First-principles data

gaseous SbO2⁺, triplet, cation of: antimony dioxide by r2SCAN-D4//ωB97X-D3(BJ) (remark: the singlet is spin-contaminated, so the true gap is probably about twice this; a ground state's spin is unsure) -> electronic energy of the singlet relative to the triplet 0.09 eV